Simulation summary

compound & symmetry & system & method & remark & result & expt. \\
\hline
Ba$_2$TaSnO$_6$ & P4/mmm & 16 GPa & MACE-MPA-0 (machine-learned potential) & - & volume per atom 13.3 Å³/atom & - \\
GaAl$_2$NP$_2$ & Imm2 & 3 GPa & r²SCAN & - & length of lattice vector a 3.604 angstrom; cell parameter along the b axis 10.85 angstrom; lattice constant c 5.011 angstrom; density 3.384 g cm⁻³; mean nearest-neighbour distance 2.054 angstrom; shortest Al nearest-neighbour distance 1.872 angstrom & - \\
Zr$_3$TeSe$_2$ & R32 & - & SevenNet-0 (machine-learned potential) & - & transverse sound velocity v$_t$ of the polycrystalline aggregate 2.382 km s⁻¹; Debye temperature Θ$_D$ from the average sound velocity 284.5 K & - \\
In$_6$P$_2$As$_3$Sb & P$\bar{4}$m2 & - & LDA & - & volume per atom 27.7 Å³/atom & - \\
ScCuPb & F$\bar{4}$3m & - & PET-MAD-S 1.6 (machine-learned potential) & - & frequency of the lowest Γ-point optical mode (negative values denote imaginary frequencies) 157.6 1/cm & - \\
ordered In$_{0.5}$Al$_{0.5}$As$_{0.25}$Sb$_{0.75}$ & Pmm2 & - & PBE0 & - & theoretical E$_g$^dir 1.535 eV & - \\
cubic boron nitride & - & +3% shear deformation between [110] and [001] & HSE06 & - & theoretical energy band gap 5.83 eV & unstrained BN (cubic, F-43m): band gap = 6.0 eV (uncertainty 0.5 eV, X-ray emission spectra) \\
MgTiRhAl & F$\bar{4}$3m & - & GW (G0W0@r2SCAN) & - & theoretical energy band gap 1.16 eV & - \\
InAu$_2$AsS$_4$ & P1 & 2 GPa & r²SCAN & without LO-TO splitting & highest optical phonon frequency at Γ 371 1/cm & - \\
Sb$_2$SO$_6$ & C2/c & - & RS-DDH & - & theoretical energy band gap 5.15 eV & - \\
KRhSe2 & P-3m1 & - & PBEsol & - & compression modulus 59 GPa & - \\
Sn5Ge3Si2 & R3m & - & AM05 & - & D(E) averaged from about 0.2 eV below to about 0.2 eV above E$_F$ 0.137 states/eV per atom & - \\
Ta$_5$Pt & C2/m & (100) biaxial strain, ε = -0.75% & SevenNet-0 (machine-learned potential) & without LO-TO splitting & highest optical phonon frequency at Γ 133 1/cm & - \\
Zr2Ti2PbAs & I4mm & on the lattice of Zr2Ti2PbSb & HSE06 & - & D(E) averaged from about 0.2 eV below to about 0.2 eV above E$_F$ 0.598 states/eV per atom & - \\
VMoGe4 & C2/m & - & r²SCAN & - & volume per atom 14.8 Å³/atom & - \\
GaAl$_3$N$_3$P & Amm2 & 15 GPa & HSE06 & - & theoretical energy band gap 0.29 eV & - \\